defect complex of Sn_In and H near the interface of amorphous Al2O3 on amorphous In3GaZn2O8, 2.4 Å from interface 1 on the amorphous In3GaZn2O8 side by hybrid DFT (HSE06) (remark: one site in one model; not checked against measurements) → binding energy (positive if bound) relative to interstitial H 5.3 Å into the amorphous In3GaZn2O8 (Fermi level at the VBM of amorphous In3GaZn2O8) -0.55 eV, binding energy (positive if bound) relative to interstitial H 5.3 Å into the amorphous In3GaZn2O8 (Fermi level at mid-gap of amorphous In3GaZn2O8) -0.55 eV, binding energy (positive if bound) relative to interstitial H 5.3 Å into the amorphous In3GaZn2O8 (Fermi level at the CBM of amorphous In3GaZn2O8) -0.55 eV